Calculated properties

dielectric-dependent PBE0 gives a-Sn0.7Hf0.3O2 deposited on GaN (remark: a learned potential made the glass) a calculated insulator bandgap Eg of 3.921 eV.

r²SCAN+rVV10 predicts that P63/mmc PtSb(10-11) on Pn-3m SiC2N4(100) has a shortest distance across the interface of 1.99 Å and an interfacial dipole of -1.68 eV.

r²SCAN+rVV10 gives TaGe2(0001) grown on Te(10-10) (remark: this method failed a lab check: work of separation) an interfacial work of separation of 1.38 J/m2.

r²SCAN+rVV10 gives Ta(110) grown on SiGe(110) a shortest distance across the interface of 2.50 Å and an interfacial dipole of 0.26 eV.

r²SCAN+rVV10 with HSE06 band edges gives P41212 SiO2(001) on I4/mmm Ba2HfS4(001) a valence band offset Ev(SiO2) − Ev(Ba2HfS4) of -2.56 eV and a conduction band offset Ec(SiO2) − Ec(Ba2HfS4) of 3.37 eV.

r²SCAN+rVV10 predicts that Ge2Sb2Te5(0001) grown on TiO2(101) [I4_1/amd] has an interfacial work of separation of 0.28 J/m2, a shortest distance across the interface of 3.06 Å and an interfacial dipole of -0.61 eV.

r²SCAN with HSE06's opening predicts that amorphous SiO2/largely crystalline HfO2 with an oxide layer of 50% Ba and 50% P (remark: a learned potential made the glass) has a calculated slab band-gap energy of 4.794 eV.

r²SCAN+rVV10 with HSE06 band edges gives 4H-structured SiC(10−10) with a Cu(111) overlayer a ΦBn of 1.73 eV. In experiments on Cu on SiC, the Schottky barrier for electrons is 1.3 eV (300 K, n-type; average where reported values spread).

r²SCAN+rVV10 predicts that trigonal La2O3(0001) grown on ZrN(100) (remark: an idealized interface; this method failed its lab check) has a frozen-ion inverse interfacial capacitance of -0.9 m²/F and an extra SiO₂-equivalent thickness with electronic screening only of -0.3 Å.

DFT (r2SCAN) predicts that YSi on Si(111), with interfacial In has an interfacial energy σ of 0.87 J/m2.

r²SCAN+rVV10 gives P-3m1 Ge2Sb2Te5(0001) on F-43m ZnS(110) an interfacial work of separation of 0.28 J/m2, a shortest distance across the interface of 3.13 Å and an interfacial dipole of -0.41 eV.

r²SCAN+rVV10 predicts that YF3(010) grown on BaHfN2(001) has an interfacial work of separation of 0.39 J/m2, a shortest distance across the interface of 2.80 Å and an interfacial dipole of 0.27 eV.

DFT (r2SCAN) gives NbGa3 on AlGaN2(000-1) an interfacial energy σ of 1.27 J/m2.

HSE06 with r²SCAN's spin-orbit shift gives CdPSe3/In2Se3-oct bilayer a calculated band gap Eg of In2Se3-oct of 1.504 eV and a calculated band gap Eg of CdPSe3 of 2.368 eV.

DFT (r2SCAN) predicts that TiNi2Ga on AlP(001) has an interfacial energy σ of 0.36 J/m2.

r²SCAN with HSE06 band edges gives YIr on Si(001) (remark: this method failed its lab check) a ΦBn of 0.31 eV and a ΦBp of 0.81 eV.

r²SCAN with HSE06's opening predicts that amorphous SiO2/largely crystalline HfO2 with an oxide layer of 75% Li and 25% Dy (remark: a learned potential made the glass; 4f levels left out) has a calculated slab band-gap energy of 4.945 eV.

r²SCAN+rVV10 predicts that Al(100) grown on SrCuAs(10-10) (remark: this method failed a lab check: work of separation) has an interfacial work of separation of 1.30 J/m2.

DFT (r2SCAN) predicts that TiSe on β-Ga2O3(-201) has an interfacial energy σ of -1.96 J/m2.

r²SCAN+rVV10 predicts that I4/mmm WSi2(001) on P63mc ZnO(10-10) (remark: this method failed a lab check: work of separation) has an interfacial work of separation of 2.33 J/m2.

r²SCAN+rVV10 predicts that F-43m AlSb(110) on P42/mmc PtS(100) has an interfacial work of separation of 1.50 J/m2, a shortest distance across the interface of 2.31 Å and an interfacial dipole of -0.08 eV.

r²SCAN+rVV10 gives Ta(111) grown on BaMoO4(001) (remark: this method failed a lab check: work of separation) an interfacial work of separation of 2.22 J/m2.

r²SCAN+rVV10 with HSE06 band edges predicts that Ga(010) on LaScO3(100) (orthorhombic perovskite structure) has a ΦBn of 2.05 eV.

r²SCAN with HSE06 band edges gives a-ZrO2 covered by crystalline ReTa, interfacial oxygen 7 nm⁻² (remark: a learned potential made the glass; doubtful) a ΦBp of 3.846 eV.